Sc3BO6 [Cmc21], (110) surface by r2SCAN+rVV10 → surface energy per unit area 1.6 J/m2
HfMnSi [Pnma], (013) surface by DFT (r2SCAN) → surface energy per unit area 2.2 J/m2
LiSbTeO6 [R3], temperature: 300 by Boltzmann equation in r2SCAN → average lattice thermal conductivity at 300 K from the Boltzmann transport equation with r2SCAN 19.30 W/(m K), r2SCAN BTE phonon thermal conductivity κph in the direction of poorest heat conduction at 300 K 17.35 W/(m K), ratio of κL in the most conductive direction to that in the least conductive at 300 K (Boltzmann transport, r²SCAN) 1.34, mean fractional phonon linewidth at T = 300 K from r²SCAN Boltzmann transport calculations 1.09 %, off-diagonal share of the lattice thermal conductivity at 300 K from r2SCAN Boltzmann transport 1.34 %
LiCa3In [Cmcm] by DFT (r2SCAN) → calculated electronic band gap 0.0 eV
MgHgSn2As4 [I-4] by r2SCAN with spin-orbit coupling → signed inversion gap at the r2SCAN level (positive if normal, negative if inverted) 0.10 eV
LaZnGe2 (010) [P21/m] by DFT (r2SCAN) → surface energy per unit area 0.6 J/m2
clausthalite (lead selenide) by r2SCAN+rVV10 → bulk modulus 54 GPa [measured: bulk modulus 50 GPa]
SrCa2O3 [P-3m1], temperature: 300 by Boltzmann equation in the hybrid HSE06 → average lattice thermal conductivity at 300 K from the Boltzmann transport equation (HSE06) 8.69 W/(m K), lattice thermal conductivity along the least conductive direction at 300 K (BTE, HSE06) 7.78 W/(m K), HSE06 Boltzmann-transport lattice thermal conductivity anisotropy (highest/lowest direction) at 300 K 1.18, HSE06-BTE average phonon linewidth normalized by frequency at 300 K 2.19 %, coherence (tunnelling) conductivity normalised to total κL at 300 K (HSE06 + BTE) 3.04 %
Zr4N [P-3m1] by DFT (r2SCAN) → mass density 6.56 g/cm³, energy above the lowest-energy combination of other phases 55 meV atom⁻¹, cohesive energy 6.28 eV per atom, Fermi-level density of states 0.92 per eV per atom
SrCu2O2 [I41/amd], carriers: both by PBEsol, with HSE06's band energies → mobility of electrons along the most favourable axis, calculated with full matrix elements 120 cm²/Vs, electron mobility perpendicular to the c axis in a tetragonal, trigonal or hexagonal crystal 120 cm²/Vs, electron mobility along [001] (tetragonal) or [0001] (trigonal or hexagonal) 110 cm²/Vs, μ(m*_DOS/m0)^(3/2) for electrons 24 cm²/Vs, electron transport lifetime τtr 24 fs, magnitude of the Seebeck coefficient at an electron concentration of 10¹⁸ cm⁻³ in that model 350 uV/K
CuGaTeS [I212121] by HSEsol → enthalpy of formation -0.5 eV per atom
NiAlTeO6 [Pc] by r2SCANh → atomic volume 10 Å3/atom